Simulation summary

| compound | system | theory | remark | isotropic ¹⁷⁷Hf hyperfine coupling a [MHz] | axial ¹⁷⁷Hf hyperfine coupling b (A∥ = a + 2b) [MHz] |
|---|---|---|---|---|---|
| baddeleyite-type hafnium dioxide | C–vacancy defect pair (C_O–V_O), charge +1, spin 1/2, on the O site with 4 Hf at a mean 2.20 Å and the O site with 3 Hf at a mean 2.08 Å, about C1 symmetry, nucleus: Hf with 6 O at 2.05 to 2.28 Å and 1 C at 2.37 Å, 2.37 Å from the atom with the most spin | PBEsol on HSE06 geometries | this charge is never the stable one; the isotropic part lacks core polarization | 21.8 | 5.31 |